Simulation summary

VSnPt2Se8 (P2/m), Nb substituting for Sn, 1 in 4 by r2SCAN+rVV10 -> a 6.429 Å, lattice constant b 3.714 Å, cell length c 11.02 Å, average distance from the dopant site to its 6 nearest neighbors 2.599 Å, lattice volume change on a per-atom basis 0.133 %
BaMgPdAl (R3m), (11-20) surface, 11.2 Å film by mBEEF (remark: doubtful: it includes the strain energy of another functional's geometry) -> surface formation energy 0.69 J/m^2
wurtzite-derived GeMgN2, Si_N (site 2 of 2), 1 of 16 replaced by optB88-vdW -> total spin moment ms of the cell 0.998 μ_B, maximum site-projected spin moment 0.228 μ_B
CsRhSe2 (11-20) surface (P-3m1, #164), 11.6 Å slab by HISS -> computed bandgap 1.48 eV
MnSi2 (I4/mmm), (001) surface, 14.6 Å film by DFT-PBEsol -> avg. NN distance rNN 2.422 Å, vertical distance between the film's topmost and bottommost nuclei 13.61 Å, shortest interatomic distance 2.384 Å
AuCuNi2 (100) surface (I-4m2, #119), 7.3 Å slab by DFT-r2SCAN -> density of states within about 0.2 eV of the Fermi energy 0.689 states/eV per atom, spin polarization around the Fermi energy -59.49 %, maximum site-projected spin moment 0.871 μ_B
spinel In2MgSe4 by evGW@r2SCAN -> computed largest energy gap near the Fermi level 1.681 eV, computed HOMO-LUMO gap 1.681 eV
Ir5V (100) surface (Cmmm, #65), 7.6 Å slab by rMS-RPBEl -> density of states within about 0.2 eV of the Fermi energy 1.114 states/eV per atom
ClO3SeSm (Pnma, #62) by HSEsol -> computed HOMO-LUMO gap 3.767 eV, maximum site-projected spin moment 4.873 μ_B
Ir2SnSr2 (010) surface (C2/c, #15), 9.1 Å slab by r2SCAN+SOC -> computed bandgap 0.00 eV
CoInNi2Sb (P-6m2, #187), V_Sb^{0}, vs. pure elements, 30 atoms/cell by DFT-r2SCAN (remark: doubtful: the cells may be in different spin or electronic states, so their differences needn't come from the stated change) -> defect formation energy 0.67 eV
Mo4NiTa5 (101) surface (P4/mmm, #123), 9.4 Å slab by DFT-r2SCAN -> work function φ 3.56 eV
GeBi2Te4 (R-3m), Hf substituting for Bi, 1 in 8 by DFT-HSE06 (remark: doubtful: it includes the strain energy of another functional's geometry) -> energy of substitution -1.19 eV
ordered Cu2ZnSiS3Te0.5Se0.5 (Pm, #6) by vdW-DF3-opt1 (remark: doubtful: it includes the strain energy of another functional's geometry) -> E_form -0.52 eV/atom
LaPt4Zn6 (P-6m2), Mg substituting for Zn (11-fold site), 1 in 18 by DFT-r2SCAN -> density of states within about 0.4 eV of the Fermi energy 0.343 states/eV per atom
Al2B2Fe3 (100) surface (Cmmm, #65), 4.3 Å slab by DFT-r2SCAN (remark: doubtful) -> work function φ 4.31 eV
CuMnPt3 (Cmcm, #63) by DFT-r2SCAN (remark: not the ground state) -> density of states within about 0.2 eV of the Fermi energy 0.697 states/eV per atom, spin polarization around the Fermi energy 14.85 %, maximum site-projected spin moment 4.054 μ_B
AlCo3Zr2 (10-10) surface (P63/mmc, #194), 8.7 Å slab by DFT-HSE06 -> density of states within about 0.2 eV of the Fermi energy 0.607 states/eV per atom
Ti3Mo4RuN8 (Cm), neutral O interstitial, 32-atom cell, from the pure elements by DFT-PBEsol -> defect formation energy 2.20 eV
Al2N3Sc (P3m1, #156), V_Al^{0} (site 1 of 4), vs. pure elements, 48 atoms/cell by DFT-PBEsol -> defect formation energy 9.09 eV
InTi4 (Immm, #71) by DFT (LDA) (remark: doubtful: it includes the strain energy of another functional's geometry) -> E_form -0.08 eV/atom
CuNi3Pd (Cmcm, #63) by DFT-HSE06 -> computed bandgap 0.00 eV
AuV2 (001) surface (C2/m, #12), 5.9 Å slab by MACE-MPA-0 (machine-learned potential) -> surface formation energy 1.32 J/m^2
Cu8InMg3 (P3m1, #156), Ca_Mg (next to 12 Cu, 1 In and 3 Mg), 1 of 9 replaced by optB88-vdW (remark: doubtful: it includes the strain energy of another functional's geometry) -> energy of substitution -0.09 eV